Compound	Symmetry	Theory	Formation energy [eV/atom]
NdOS	Cmce	r2SCAN	-2.81
PdSbSe	P213	r²SCAN+rVV10	-0.45
Li2EuTe2	P-3m1	r²SCAN+rVV10	-1.49
Ca3PF3	Pm-3m	r²SCAN+rVV10	-2.88